Calculated properties

[PBEsol ΔSCF on r2SCAN+rVV10 geometries] hydroxylated (-111) surface of monoclinic HfO2 with 2.3 terminal and 2.3 bridging OH groups per nm², N atom (in C9H23HfN3; bonded to 2 C and Hf) of the adsorbed product of the step O-Hf(NEtMe)3* + O → O-Hf(NEtMe)2(NMeCHMe)* + OH (earlier: Hf(NEtMe)4 binds at O-H and loses NEtMe as HNEtMe), θ = 0.76 nm⁻² (remark: its lab check passed, but had no case like this; the product may have lower forms): binding energy Eb of the nitrogen 1s level with respect to the vacuum level of the surface without adsorbates (calibrated to one measured line) = 403.27 eV
[r²SCAN] interstitial O near the interface of amorphous Al2O3 on amorphous In3GaZn2O8, 1.4 Å into the amorphous Al2O3 from interface 2, bonded to 1 Al + 2 O at charge +2, bonded to 3 Al + 1 In at charge -2 (remark: one site in one model; a metastable level in HSE06; the glass itself may hold the carrier; includes a wider rearrangement of the stack; the same calculation in HSE06 missed its lab check): (-1/-2) charge transition level above the a-In3GaZn2O8 VBM = 0.49 eV
[optB88-vdW//rev-vdW-DF2] I abstraction by adsorbed Al(N(CH3)2)3 from CuI* to form Al(N(CH3)2)3I* and Cu* over θ phase CuAl2(101) terminated by Al and Cu (remark: this method puts whole depositions too far uphill): reaction energy with each species adsorbed separately = 0.25 eV
[HSE06] A-lanthana, substitutional nitrogen on the oxygen site adjacent to substitutional nitrogen on the oxygen site, charge -1, spin 1/2, on the O site with 6 La at a mean 2.73 Å and the O site with 4 La at a mean 2.39 Å, about Cs symmetry, nucleus: La with 6 O at 2.35 to 2.74 Å and 1 N at 2.74 Å, 2.74 Å from the atom with the most spin, mean of 2 alike (remark: this charge is never the stable one; the isotropic part lacks core polarization): smallest-magnitude principal value of the ¹³⁹La hyperfine tensor = 8.70 MHz, lanthanum-139 principal hyperfine constant A2 (second largest in magnitude) = 9.88 MHz, ¹³⁹La A-tensor principal component (largest in magnitude) = 51.1 MHz
[RPBE ΔSCF on r2SCAN+rVV10 geometries] pristine (010) facet of Pnma NiSi (smallest lattice constant b), surface Ni atom (bonded to 4 Si, and to W of the adsorbate; 0.1 Å above the adsorbate-free surface's top heavy atom) beside intact adsorbed W(NtBu)2(NMe2)2, θ = 0.44 nm⁻² (remark: its lab check passed, but had no case like this; the thin slab distorts; the surface is metastable, as it has a lower form; partly dissociated, with a bond stretched by over 18%; its calibration, in a metal, may not carry over): binding energy of the Ni 2p3/2 photoemission line (zero at the Fermi level, calibrated using one measured line) = 853.25 eV
[optB86b-vdW on r2SCAN geometries] Ni2Al3 (P-3m1), In migration by the vacancy mechanism, starting from In on Ni's site and a vacancy of Ni, whose lowest pair has In moved to Al's site (remark: the same calculation in r2SCAN missed its lab check; an upper bound): Q at fixed vacancy concentration = 1.54 eV
[G0W0@ωB97X-D3(BJ)//ωB97X-D3(BJ)] gaseous RuO2(OH), name: hydroxodioxoruthenium (remark: not checked against measurements): negative of the energy of occupied level 13 relative to vacuum, counted from the highest, degenerate levels grouped = 17.9 eV, negative of the energy of occupied level 14 relative to vacuum, counted from the highest, degenerate levels grouped = 29.1 eV, negative of the energy of occupied level 15 relative to vacuum, counted from the highest, degenerate levels grouped = 29.8 eV, negative of the energy of occupied level 16 relative to vacuum, counted from the highest, degenerate levels grouped = 31.1 eV
[r2SCAN on HSE06 geometries] monoclinic zirconium dioxide (P21/c), substitutional bismuth on the zirconium site, charge 0, spin 1/2, about C1 symmetry, nucleus: Bi with 7 O at 2.13 to 2.43 Å, part of the defect and with the most spin (remark: this charge is never the stable one; the isotropic part lacks core polarization): ²⁰⁹Bi isotropic hyperfine parameter a = 28380 MHz, b for ²⁰⁹Bi (A∥ = a + 2b) = 22.9 MHz
[GGA-PBEsol] a single Sb adatom at a B step (with a triangular microfacet) of Ru(0001): energy at the lower step edge relative to the terrace = -0.679 eV
[RPBE//rev-vdW-DF2] TaCl5 adsorbed on Si-terminated TaSi2(10-12) precovered with 6.5 CH3 per nm², 1.53 nm² cell (remark: the same calculation in rev-vdW-DF2 missed its lab check on clean surfaces; the surface itself rearranges): binding energy to the surface (negative if bound) = 0.32 eV
[RPBE//rev-vdW-DF2] reaction ScCp2Cl* → ScCpCl* + (Cp)* on Sc/Si-terminated ScSi(010) (axes c < a < b) (remark: this method puts whole depositions too far uphill): reaction energy with each species adsorbed separately = -0.26 eV
[r²SCAN] amorphous In-Ga oxide (In:Ga = 2:1), O atom (bonded to 3 In at 2.07 to 2.13 Å), defect-free, quenched sample 7 (remark: such values missed their lab check; a learned potential made the glass): C_Q(¹⁷O) = 4.38 MHz, ηQ = 0.57
[LAK on r2SCAN geometries] a-InGaZnO (In:Ga:Zn = 1:3:6), Ga atom (bonded to 4 O; 2.50 Å from the defect) at interstitial H (charge -1; as a hydroxyl; nearest metals Ga at 2.5 Å, Zn at 2.5 Å, In at 3.0 Å, In at 3.0 Å and Ga at 3.0 Å) (remark: such values missed their lab check; a learned potential made the glass; it may ionize in a larger cell; metals trap two of the electrons, and in HSE06 such forms are almost never as stable as charge +1): ⁷¹Ga quadrupole coupling constant (C_Q) = -9.4 MHz
[binary-encounter-Bethe (BEB) theory on Hartree-Fock orbitals with an ωB97M-V threshold] gaseous Hf(NHtBu)(OMe)3, name: (tert-butylamido)trimethoxohafnium (remark: not checked against measurements): maximum total electron-impact ionization cross section = 29.4 Å², electron energy E_max at peak ionization cross section = 81 eV
[rev-vdW-DF2//r2SCAN+rVV10] bare 4H-SiC(11-20) with adsorbed NH2, associative (non-dissociative) adsorption at 0.93 nm⁻² (remark: the same calculation in r2SCAN+rVV10 missed its lab check): ΔE_ads (negative means binding) = -3.39 eV
[r²SCAN] hafnon (hafnium silicate), diffusion of the C_O-V_O complex, path: the lowest for long-range travel along one line, charge -2 (remark: not checked against measurements): diffusion barrier = 3.79 eV
[ωB97M-V/SMD//B3LYP-D4 with 12 explicit outer waters and a learned potential's vibrations] aqueous conversion of [Sn(NH2OH)2(H2O)2]²⁺ (seesaw, singlet, ligand bound by 2 O on N, protonated at amine N ×2) to [Sn(NH2OH)2(H2O)3]²⁺ (square pyramidal, singlet, ligand bound by 2 O on N, protonated at amine N ×2), balanced by liquid water; ligand, in any protonation state: hydroxylamine (remark: not checked against measurements; unsure by about 10 kJ/mol): standard free energy change ΔG° at 25 °C = 0.0 kJ/mol
[DD-PBE0] molecule of O2 occupying an interstice in an amorphous oxide of In and Ga in the atomic ratio 1:5, adjacent to a void, where the 0 charge state is a spin-triplet O2 molecule with one O coordinated to In at 2.55 Å and the other to no cation, EF at the conduction band edge, with respect to gaseous O2 (remark: a learned potential made the glass; not checked against measurements, and a related check on crystals missed; without dispersion; one site in one model; includes a lasting rearrangement of the glass): formation energy in charge state 0 = 1.44 eV
[DD-PBE0] a-InGaZnO (In:Ga:Zn = 2:3:1) with one O atom replaced by F, O site, originally CN = 4 with r(O–Ga) = 1.86, 2.06 Å and r(O–In) = 2.20, 2.23 Å, EC − EF = 0, w.r.t. ½F2 and ½O2 (remark: a learned potential made the glass; not checked against measurements; one site in one model): formation energy in charge state +1 = 0.42 eV
[rev-vdW-DF2] bare Re(0001), ordered monolayer of the carboxylic acid C5H10O2 (R-COOH → RCOO* + ½ H2, R = butyl), 4.36 molecules per nm², 2 per cell (remark: this kind of calculation missed its lab check; such changes were mostly too negative): ΔΦ = -1.55 eV
[transition-state theory with Eckart tunneling on r2SCAN-D4//ωB97X-D3(BJ)] the gas-phase insertion VCl4 + SiF2 → V(SiClF2)Cl3 (remark: the same calculation in ωB97M-V missed its lab check on rates; overstated, as the saddle lies below the reactants; may be far slower at low pressure): log10 of the bimolecular rate constant in cm³/(molecule·s) at 100 °C (high-pressure limit) = -13.0, log10 of the bimolecular rate constant in cm³/(molecule·s) at 200 °C (high-pressure limit) = -13.2, log10 of the bimolecular rate constant in cm³/(molecule·s) at 300 °C (high-pressure limit) = -13.3, log10 of the bimolecular rate constant in cm³/(molecule·s) at 400 °C (high-pressure limit) = -13.3
[rev-vdW-DF2] SiH3CH3* ⟶ SiH2CH3* + H* on a 15.8 nm⁻² Si-precovered, Si-terminated PtSi(011) surface (b < a < c), supercell area of 1.58 nm² (remark: this method missed its lab check on clean surfaces' barriers; the surface itself rearranges; the search may have missed a lower arrangement of the layer; it binds differently on the clean surface): transition-state energy relative to that on the clean surface, both referenced to the gas phase = 0.35 eV
[r2SCAN on HSE06 geometries] rutile germania, substitutional vanadium on the germanium site, charge -1, spin 1, about D2h symmetry, nucleus: Ge with 6 O at 1.84 to 1.92 Å, 3.44 Å from the atom with the most spin, mean of 4 alike (remark: the isotropic part lacks core polarization): a_iso(⁷³Ge) = -5.91 MHz, ⁷³Ge axial hyperfine parameter b (defined by A∥ = a + 2b) = -0.16 MHz
[r²SCAN] amorphous In-Ga-Zn oxide (In:Ga:Zn = 1:3:2), O atom (neighbours Ga at 1.82 Å (which has 4 O), Zn at 2.07 Å (4 O), Zn at 2.15 Å (5 O), In at 2.22 Å (5 O); 3.13 Å from the defect) at an O vacancy holding one H (charge -1; as H on metal; the missing O was bonded to 2 Ga and 2 Zn; nearest metals Ga at 1.8 Å, Zn at 2.2 Å, Ga at 2.4 Å, Zn at 3.3 Å and Ga at 3.6 Å) (remark: such values missed their lab check; a learned potential made the glass; metals trap two of the electrons, and in HSE06 such forms are almost never as stable as charge +1): C_Q(¹⁷O) = -3.28 MHz, ηQ = 0.82
[r2SCAN on r2SCAN+rVV10 geometries] pristine AlN (10-10) facet, surface Al atom (bonded to 3 N, and to O of the adsorbate; level with the adsorbate-free surface's top heavy atom; one of 2 alike) beside reacted hexafluoroacetylacetone (enol) (split into C5H2F5O2 (on Al and N) and F (on Al)), θ = 1.08 nm⁻² (remark: other products may be lower): Q_Bader of Al (ground state) = 2.42 e, Bader charge of Al with the core hole (hole charge included) = 2.72 e
[HISS] O3≡Si• dangling bond near the SiO2/Si0.75Ge0.25(110) interface, with the Si0.75Ge0.25 pseudomorphically strained to Si, 4.3 Å into the amorphous SiO2 from interface 2, total charge 0, reaction: Si-H + H2O → Si-OH + H2 (remark: one path at one site in one model; may include a change elsewhere in the stack; not checked against measurements): forward reaction barrier = 1.02 eV, energy of the transition state relative to the final state = 2.29 eV, energy difference between final and initial states, E_f − Ei = -1.27 eV
[HSE06] H interstitial in amorphous In-Ti-O (In:Ti = 5:1), mean across samples, EF at CBM, reservoir ½H2 (remark: a learned potential made the glass; not checked against measurements; single trapped electrons weren't searched, and may be lower in hybrids): minimum formation energy among the sites for charge +1 = -1.11 eV, formation energy at the most stable site in charge state -1 (hydride only at charge -1) = 0.68 eV
[r2SCAN on r2SCAN+rVV10 geometries] bare β-Si3N4(0001), O atom (in C12H9Co2O6; bonded to C; one of 3 alike) of reacted dicobalt hexacarbonyl tert-butylacetylene (split into C12H9Co2O6 (on N and Si) and H (on N)), coverage 0.67 per nm² (remark: the surface is metastable, as it has a lower form; other products may be lower): Q_Bader of O (ground state) = -1.15 e, range (max − min) of O 1s shifts over like atoms in the initial-state approximation = 0.19 eV
[transition-state theory with Eckart tunneling on ωB97M-V//ωB97X-D3(BJ)] the gas-phase protolysis WOCl2I2 + HI → WOClI3 + HCl (remark: this method missed its lab check on rates): log10 of the bimolecular rate constant in cm³/(molecule·s) at 100 °C (high-pressure limit) = -21.6, log10 of the bimolecular rate constant in cm³/(molecule·s) at 200 °C (high-pressure limit) = -19.9, log10 of the bimolecular rate constant in cm³/(molecule·s) at 300 °C (high-pressure limit) = -18.7, log10 of the bimolecular rate constant in cm³/(molecule·s) at 400 °C (high-pressure limit) = -17.9
[HSE06//r2SCAN+rVV10] initially bare tetragonal SrTiO3(001), SrO-ended, after replacing 14.9 O per nm² by S, 1.21 nm² supercell (remark: a rebuilt layer, which a real surface needn't reach; the slab may be too thin): energy of the highest occupied electronic state in the slab's upper half, with the vacuum level at zero = -5.42 eV, conduction band minimum of the slab's upper half relative to vacuum = -3.61 eV
[rev-vdW-DF2//r2SCAN+rVV10] ZnF2(110) with one added ZnF2 unit, reaction ZnBr2* → ZnBr2(g) at the added Zn atom (originally bonded to 5 F), 1.65 nm² cell (remark: not checked against measurements): E_des of the etch product = 1.29 eV
[RPBE on PBEsol geometries] niobium (Im-3m), substitutional W on the Nb site at the 1/2⟨111⟩ edge dislocation, b = 1/2⟨111⟩, line direction ⟨112⟩, slip plane (110), defect spacing of 8.0 Å along the line (remark: the same calculation in r2SCAN missed its lab check in other metals; only the best place tried, as it's hardly bound or is repelled): segregation energy to the dislocation, sign chosen so that positive means attraction = -0.06 eV